Calculated properties

At the LDA level, a neutral vacant silver site in a sheet of AgBrCl (36-atom simulation cell, with respect to the elemental phases) (remark: doubtful: it includes the strain energy of another functional's geometry) shows a formation enthalpy of 1.71 eV.

At the PBEsol level, a neutral vacant aluminum site (site 1 of 3) in Al4SiSr2Zn3 in P-4m2 (30-atom simulation cell, with respect to the elemental phases) shows a formation enthalpy of 1.75 eV.

According to PBEsol, a neutral vacant gallium site (site 1 of 7) in As4BGa7Sb4 in P1 (32-atom simulation cell, with respect to the elemental phases) (remark: doubtful) has a formation enthalpy of 1.42 eV.

At the r²SCAN level, neutral interstitial hydrogen in AlPd6Y in P4/mmm (32-atom simulation cell, with respect to the elemental phases) shows a formation enthalpy of -0.34 eV.

According to HSE06, a neutral Sn vacancy in Sn2Ge3 in I41 (30-atom cell, Sn-rich) (remark: doubtful: it includes the strain energy of another functional's geometry) has a formation enthalpy of 2.69 eV.

According to PBEsol+D3(BJ), a neutral vacant oxygen site (site 1 of 3) in theta-Al2O3 in C2/m (30-atom cell, O-rich growth conditions) (remark: doubtful: it includes the strain energy of another functional's geometry) has a formation enthalpy of 6.42 eV.

At the r2SCAN+SOC level, a neutral vacant selenium site in AgFPbSe in P4/nmm (32-atom simulation cell, with respect to the elemental phases) (remark: doubtful: it includes the strain energy of another functional's geometry) shows a formation enthalpy of 2.06 eV.

At the PET-MAD-S 1.6 (machine-learned potential) level, a neutral C vacancy (site 2 of 4) in WSi5C6 in Pmm2 (48-atom cell, from the pure elements) shows a formation enthalpy of 4.44 eV.